| Compound | Symmetry | lab value | Functional | Lattice constant a [Å] | Lattice constant c [Å] | Density [g/cm³] | Mean distance to the nearest neighbour [Å] | Shortest distance from Se to its first shell of neighbours [Å] | Longest distance from Se to its first shell of neighbours [Å] |
|---|---|---|---|---|---|---|---|---|---|
| tetragonal Cu2HgSiSe4 | I-42m, No. 121 | Cu2HgSiSe4 (wurtz-stannite, Pmn21): density 6.248 g/cm³ (300 K, X-ray) | HSE06 | 5.751 | 11.03 | 6.118 | 2.381 | 2.298 | 2.681 |